First-principles data

formula  system  method  remark  lg θ$_{eq}$ for molecular adsorption at 250 °C, with no reactions considered
amorphous Al$_2$O$_3$ with 7.2×10¹⁴ OH/cm²  H2 adsorbed on a full inhibitor layer of HCOOH (bound by HCOOH + OH* → CHO2* + H2O; 4.5 per nm²), 1.11 nm² cell, gas at 10 Pa  transition-state theory on optB88-vdW//r²SCAN+rVV10  r2SCAN+rVV10 missed its lab check on layers' densities and losses; one patch of a glass that a learned potential made; the slab has a lower form  -7.4